Computed values

## Ga4BAs5 (R3m)
PET-OMAD-S (machine-learned potential) results
Hill-averaged shear modulus G_H: 42.05 GPa
Young's modulus E in the Hill approximation: 105.9 GPa
elastic stiffness c11: 131.5 GPa
elastic stiffness c12: 46.06 GPa
elastic stiffness c13: 36.93 GPa
elastic stiffness c33: 158.0 GPa

## La2PN (P4/mmm), constrained to the Y2PN lattice
MACE-MPA-0 (machine-learned potential) results
Hill-averaged shear modulus G_H: 62.72 GPa
Young's modulus E in the Hill approximation: 168.5 GPa
elastic stiffness c11: 258.9 GPa
elastic stiffness c12: 198.3 GPa
elastic stiffness c13: 82.32 GPa
elastic stiffness c33: 370.1 GPa

## YScN2 (P4/mmm)
GGA-PBEsol results
Hill-averaged shear modulus G_H: 141.2 GPa
Young's modulus E in the Hill approximation: 338.2 GPa
elastic stiffness c11: 372.4 GPa
elastic stiffness c12: 93.63 GPa
elastic stiffness c13: 91.50 GPa
elastic stiffness c33: 380.7 GPa

## diamond cubic elemental silicon
PET-MAD-S 1.6 (machine-learned potential) results
Hill-averaged shear modulus G_H: 56.01 GPa
Young's modulus E in the Hill approximation: 138.2 GPa
ΔE (vs. R-3 phase): -223.4 meV per atom
measured: shear modulus = 66.6 GPa (isotropic aggregate from single-crystal elastic constants), Young's modulus = 160 GPa (300 K, nominal value)

## PtS2 (P-3m1)
PBE+D3(BJ) results
Hill-averaged shear modulus G_H: 49.33 GPa
Young's modulus E in the Hill approximation: 116.7 GPa
elastic stiffness c11: 231.2 GPa
elastic stiffness c12: 65.08 GPa
elastic stiffness c13: 31.69 GPa
elastic stiffness c33: 38.75 GPa

## Ca6PAsCl6 (P4/mmm)
PET-OMAD-S (machine-learned potential) results
Hill-averaged shear modulus G_H: 28.55 GPa
Young's modulus E in the Hill approximation: 70.24 GPa
elastic stiffness c11: 102.2 GPa
elastic stiffness c12: 14.07 GPa
elastic stiffness c13: 13.94 GPa
elastic stiffness c33: 102.1 GPa

## Al2NP (R3m)
PBE+D3 results
remark: doubtful: the k-mesh, or the interpolation on it, may be too coarse
Hill-averaged shear modulus G_H: 56.24 GPa
Young's modulus E in the Hill approximation: 144.7 GPa
elastic stiffness c11: 183.0 GPa
elastic stiffness c12: 73.42 GPa
elastic stiffness c13: 57.94 GPa
elastic stiffness c33: 282.9 GPa

## WZ indium monophosphide
GGA-PBE results
Hill-averaged shear modulus G_H: 30.55 GPa
Young's modulus E in the Hill approximation: 78.22 GPa
elastic stiffness c11: 103.4 GPa
elastic stiffness c12: 42.17 GPa
elastic stiffness c13: 30.96 GPa
measured: InP (F-43m): shear modulus = 34 GPa, Young's modulus = 89 GPa

## wurtzite beryllium telluride (P6_3mc)
GFN1-xTB (tight binding) results
Hill-averaged shear modulus G_H: 59.05 GPa
Young's modulus E in the Hill approximation: 144.8 GPa
elastic stiffness c11: 172.7 GPa
elastic stiffness c12: 53.46 GPa
elastic stiffness c13: 35.14 GPa
elastic stiffness c33: 201.4 GPa

## Ge13C3 (Cm)
PET-OMat-S (machine-learned potential) results
Hill-averaged shear modulus G_H: 48.08 GPa
Young's modulus E in the Hill approximation: 118.2 GPa
Poisson's ratio (Voigt–Reuss–Hill average): 0.229
estimated Vickers hardness (empirical correlation): 7.261 GPa
longitudinal wave velocity of the polycrystalline aggregate: 5.069 km/s
polycrystalline shear wave velocity: 3.004 km/s

## fcc elemental iron (Fm-3m)
PET-OMat-S (machine-learned potential) results
remark: not the ground state
Hill-averaged shear modulus G_H: 99.41 GPa
Young's modulus E in the Hill approximation: 227.2 GPa
elastic stiffness c11: 165.6 GPa
elastic stiffness c12: 76.26 GPa
elastic stiffness c44: 168.4 GPa
measured: Young's modulus = 120 GPa (austenite (fcc), 1185 K, dynamic technique), C11 = 154 GPa (γ (fcc), single crystal, 1428 K, adiabatic, approximate), C12 = 122 GPa (fcc, 1428 K), C44 = 77 GPa (fcc, 1428 K); Fe (Im-3m): shear modulus = 80 GPa (average value for common material)

## barium metasilicate (Amm2)
rigid-ion Morse (force field) results
Hill-averaged shear modulus G_H: 49.86 GPa
Young's modulus E in the Hill approximation: 126.7 GPa
Poisson's ratio (Voigt–Reuss–Hill average): 0.270
longitudinal wave velocity of the polycrystalline aggregate: 5.464 km/s
polycrystalline shear wave velocity: 3.066 km/s
θ_D from elastic constants: 428.1 K